Computed values

Formula  Symmetry  Case  Theory  Remark  Result
a-SiO2 with 4.1 Si-CH3 groups/nm²  -  etch step (*O)3Si(CH3) + HF(g) + H2O(g) → (*O)2SiF(CH3) + *OH + H2O(g) (HF breaking the Si-O back bond, with H2O as the proton's relay), at the Si that starts bonded to O at 1.62, O at 1.64, O at 1.67 and C at 1.85 Å, whose 1.62 Å bond breaks, 1.45 nm² cell  RPBE//r²SCAN+rVV10  not checked against measurements; may include the release of crowding strain; one patch of a glass that a learned potential made; one site of one small amorphous model  net energy change from isolated reactants to isolated products -0.03 eV; ΔE (separated reactants → adsorbed products) -0.11 eV
dissociative electron capture by gaseous ReO3H to give ReO2H⁻ and atomic oxygen  -  -  B2GP-PLYP-D3(BJ)//ωB97X-D3(BJ)  not checked against measurements  0 K thermochemical limit for the reaction 4.49 eV
gas-phase dissociation AlMe2(NiPr2)⁺ → AlMe2⁺ + NiPr2  -  -  ωB97M-V//ωB97X-D3(BJ)  not checked against measurements  D(0 K) 2.84 eV
melt-quenched amorphous InGaZnO4 (quench rate 3 K/ps)  -  O atom (bonded to 2 In, 1 Ga and 1 Zn at 1.85 to 2.26 Å), defect-free, quenched sample 1  LAK on r²SCAN geometries  such values missed their lab check; a learned potential made the glass  ¹⁷O NMR quadrupolar coupling parameter C_Q -3.66 MHz
the reaction Ti(NH2)Cl4* → TiCl4* + NH2* on N/Ti-terminated TiN(100)  -  -  harmonic transition-state theory on rev-vdW-DF2  this method missed its lab check on barriers  log10 k_fwd (s⁻¹) at 200 °C 1.2; log10 k_fwd (s⁻¹) at 300 °C 3.2; log10 k_fwd (s⁻¹) at 400 °C 4.7; log10 of the backward rate constant in site⁻¹ s⁻¹ at 300 °C and unit coverages 2.4
monoclinic HfO2  P21/c  interstitial O, net spin 0 μB at charge 0 and 1 μB at charge -1  HSE  a lower electronic state was found; one charge is never the lowest (negative U); the carrier changes its orbital on the way; one vibration describes it poorly; the host also self-traps holes; from an extrapolated curve; such barriers missed their lab check, and real ones can be far lower  Marcus-theory energy barrier to hole capture, initial charge -1 0.02 eV
cyclo-C(CH2CH3)(Si)CHCHCHCH_ads at the Ni/Si-terminated NiSi(111) surface  -  -  RPBE//rev-vdW-DF2  the same calculation in rev-vdW-DF2 missed its lab check  ΔE_form with CH4, SiH4 and H2 gases as the energy reference 7.69 eV
gas-phase reaction SnMe3(NHMe) → SnMe3 + NHMe  -  -  a collision-limit estimate on ωB97M-V//PBE0-D3(BJ)  not checked against measurements  log10 of the upper-bound first-order rate constant (s⁻¹) in the high-pressure limit at 200 °C -13.3; log10 of the upper-bound first-order rate constant (s⁻¹) in the high-pressure limit at 300 °C -7.8; log10 of the upper-bound first-order rate constant (s⁻¹) in the high-pressure limit at 400 °C -3.9